We ran DFT (r2SCAN) on Ir interstitial in a-SiOCN with 11% H (charge state q = +3, electron chemical potential at midgap, average over the cells' most stable sites) (remark: not checked against measurements; the glass is a bond-switching model; charge or spin leaves the guest in some cells) and found that its heat of solution relative to bulk Ir is 9.41 eV and its dissolution energy with respect to a free Ir atom is 2.30 eV.
We ran r²SCAN+rVV10 on rescaled r²SCAN geometries on S bound to the Ti vacancy in N1 Ti2 in P4₂/mnm, #136 (S coordination: 5 Ti + 4 N, incl. E_f(V_Ti) vs. elemental Ti, S source: H₂S, H₂ released) (remark: not checked against measurements) and found that its solution energy E_sol excluding zero-point energy is 2.42 eV and its zero-point-corrected dissolution energy (zero-point term from r²SCAN) is 2.35 eV.
We ran PBE0-D3(BJ) on r²SCAN+rVV10 geometries on one Xe atom in a-SiO₂ (normal density, bond-switching model) (energetically preferred site in one glass model, centered 3.2 Å from the nearest atom of the unperturbed network, closest approach Xe–O at 3.27 Å) (remark: not checked against measurements; the glass is a bond-switching model) and found that its solution energy (relative to the free gas, negative if bound) is -0.30 eV.
When Au on B's site in TiB2 in P6/mmm (rich limits set by the pure elements or spontaneous vacancies, ignoring other compounds) is calculated with RPBE on r²SCAN geometries (remark: not checked against measurements; may not be converged with the cell's size), the solution energy of Au under Ti-rich conditions, relative to bulk Au is 5.12 eV and the solution energy of Au under B-rich conditions, relative to bulk Au is 6.67 eV.
We ran optB86b-vdW on r²SCAN geometries on interstitial niobium in Pd2 Si1 in P6̄2m, #189 (remark: not checked against measurements; a lower, disordered structure isn't counted) and found that its heat of solution of Nb from bulk niobium is 1.39 eV.
When a substitutional ruthenium impurity in Al in Fm3̄m, #225 is calculated with optB86b-vdW on r²SCAN geometries (remark: not checked against measurements), the heat of solution of Ru from bulk ruthenium is -1.47 eV.
We ran RPBE on r²SCAN geometries on a platinum dopant on a scandium site in Al1 Sc1 in Pm3̄m, #221 (chemical-potential range limited by precipitation of the pure elements or by vacancies forming spontaneously, without other compounds as competing phases) (remark: not checked against measurements; may not be converged with the cell's size) and found that its solution energy of Pt under Sc-rich conditions, relative to bulk Pt is -0.81 eV and its solution energy of Pt under Al-rich conditions, relative to bulk Pt is -1.67 eV.
We ran HSE06 on r²SCAN geometries on a single interstitial Mo atom in a-GeS₂ (charge state q = +1, electron chemical potential at midgap, average over the cells' most stable sites) (remark: not checked against measurements; a learned potential made the glass; the guest binds to a flaw of the glass in some cells) and found that its dissolution energy with respect to a free Mo atom is -5.23 eV.
When a chromium dopant on a tantalum site in N1 Ta2 in P3̄1m, #162 is calculated with DFT (r2SCAN) (remark: not checked against measurements), the defect formation energy of dissolved Cr, chemical potentials fixed by bulk Cr and bulk Ta is 1.40 eV.
We ran PBEsol on r²SCAN geometries on a chromium dopant on a molybdenum site in Mo3 Si1 in Pm3̄n, #223 (chemical-potential range limited by precipitation of the pure elements or by vacancies forming spontaneously, without other compounds as competing phases) (remark: not checked against measurements) and found that its solution energy of Cr under Mo-rich conditions, relative to bulk Cr is 0.24 eV and its solution energy of Cr under Si-rich conditions, relative to bulk Cr is -0.25 eV.
We ran PBEsol on rescaled r²SCAN geometries on F bound to the Nb vacancy in N1 Nb2 in P3̄1m, #162 (F coordination: 3 Nb + 3 N, incl. E_f(V_Nb) vs. elemental Nb, F source: HF, H₂ released) (remark: not checked against measurements) and found that its solution energy E_sol excluding zero-point energy is 3.06 eV and its zero-point-corrected dissolution energy (zero-point term from r²SCAN) is 3.01 eV.
When a single interstitial Rh atom in a-Sc₂O₃ (charge state q = 0, lowest-energy site per supercell, averaged over supercells) is calculated with HSE06 on r²SCAN geometries (remark: not checked against measurements; a learned potential made the glass; the glass settled further in some cells), the dissolution energy with respect to a free Rh atom is -2.02 eV.
When a single interstitial Rh atom in a-ZrO₂ (charge state q = +3, electron chemical potential at midgap, average over the cells' most stable sites) is calculated with DFT (r2SCAN) (remark: not checked against measurements; a learned potential made the glass), the heat of solution relative to bulk Rh is 1.79 eV and the dissolution energy with respect to a free Rh atom is -3.62 eV.
We ran PBEsol on r²SCAN geometries on Cd on Si's site in ZrSi2 in Cmcm (the lowest of the inequivalent sites) (remark: not checked against measurements) and found that its defect formation energy of dissolved Cd, chemical potentials fixed by bulk Cd and bulk Si is 0.85 eV.
When Ta on Ru's site in RuSi in Pm-3m (rich limits set by the pure elements or spontaneous vacancies, ignoring other compounds) is calculated with DFT (r2SCAN) (remark: not checked against measurements), the solution energy of Ta under Ru-rich conditions, relative to bulk Ta is 0.94 eV and the solution energy of Ta under Si-rich conditions, relative to bulk Ta is 0.67 eV.
When a molybdenum dopant on a silicon site in Ni1 Si2 in Fm3̄m, #225 is calculated with DFT (r2SCAN) (remark: not checked against measurements), the defect formation energy of dissolved Mo, chemical potentials fixed by bulk Mo and bulk Si is 1.12 eV.
When a cobalt dopant on an aluminum site in Al3 Ru2 in I4/mmm, #139 (lowest of the nonequivalent sites, elemental-reference or zero-vacancy-energy bounds for the rich limits, equilibrium with other compounds disregarded) is calculated with DFT (r2SCAN) (remark: not checked against measurements), the solution energy of Co under Ru-rich conditions, relative to bulk Co is 0.48 eV and the solution energy of Co under Al-rich conditions, relative to bulk Co is 1.76 eV.
When one Kr atom in Zr₂Al₂O₇ in non-crystalline form (energetically preferred site in one glass model, centered 1.58 Å from the nearest atom of the unperturbed network, closest approach Kr–O at 2.58 Å) is calculated with r²SCAN+rVV10 (remark: not checked against measurements; a learned potential made the glass; bonds of the glass change), the solution energy (relative to the free gas, negative if bound) is 2.79 eV and the solution-energy zero-point correction ΔE_ZPE is 0.03 eV.
When a gold dopant on a carbon site in C1 Zr1 in Fm3̄m, #225 is calculated with RPBE on r²SCAN geometries (remark: not checked against measurements), the Au impurity formation energy, referenced to bulk Au and diamond is 3.63 eV.
When an iron dopant on a nitrogen site in N1 Nb1 in P6̄m2, #187 (chemical-potential range limited by precipitation of the pure elements or by vacancies forming spontaneously, without other compounds as competing phases) is calculated with RPBE on r²SCAN geometries (remark: not checked against measurements), the solution energy of Fe under Nb-rich conditions, relative to bulk Fe is 5.66 eV and the solution energy of Fe under N-rich conditions, relative to bulk Fe is 7.57 eV.
When S trapped at a vacancy of Ru in RuO2 in P42/mnm (S next to 3 O, including the vacancy's formation, S taken from H2S with release of H2, removed Ru referred to the pure element) is calculated with RPBE on rescaled r²SCAN geometries (remark: not checked against measurements; run without spin, though r2SCAN would give the crystal moments), the solution energy E_sol excluding zero-point energy is 2.64 eV and the zero-point-corrected dissolution energy (zero-point term from r²SCAN) is 2.60 eV.
We ran rev-vdW-DF2 on r²SCAN+rVV10 geometries on one HF molecule in borosilicate glass with an atomic ratio B:Si = 4:15 (modeled as Si₃₀B₈O₇₂) (energetically preferred site in one glass model, centered 2.69 Å from the nearest atom of the unperturbed network, closest approach H–O at 1.75 Å) (remark: not checked against measurements; the glass is a bond-switching model) and found that its solution energy (relative to the free gas, negative if bound) is -0.44 eV.
We ran DD-PBE0 on r²SCAN geometries on a surplus Mg atom in BPSG with three B and two P atoms per 14 Si atoms (charge state q = +1, electron chemical potential at midgap, average over the cells' most stable sites) (remark: not checked against measurements; the glass is a bond-switching model; charge or spin leaves the guest in some cells) and found that its dissolution energy with respect to a free Mg atom is -2.40 eV.
When O bound to the N vacancy in Al1 N1 Ti2 in P6₃/mmc, #194 (O adjacent to 6 Ti, relative to the defect-free crystal and gas-phase O₂, pure N as reservoir for the removed N) is calculated with r²SCAN+rVV10 on rescaled r²SCAN geometries (remark: not checked against measurements), the solution energy E_sol excluding zero-point energy is -1.24 eV and the zero-point-corrected dissolution energy (zero-point term from r²SCAN) is -1.20 eV.